DFT results

- ordered CaTe0.75S0.25 (P4/mmm): r²SCAN+rVV10 modulus of rigidity (G) 30 GPa, modulus of elasticity 73 GPa
- Y3MgCu4 (R-3m): r²SCAN modulus of rigidity (G) 29 GPa, modulus of elasticity 78 GPa